Computed values

- Na₃Mn₂PuS₆ (space group C2/m, no. 12): r2SCAN density of states at the Fermi level 0.24 per eV per atom
- NaVSe₂F₂ (space group P2₁, no. 4): r2SCAN density of states at the Fermi level 0.38 per eV per atom
- Ti₅FeSb₂ (space group I4/mcm, no. 140): r2SCAN density of states at the Fermi level 0.92 per eV per atom
- Sc2Zr3Si4 (space group P21/c): r2SCAN density of states at the Fermi level 0.60 per eV per atom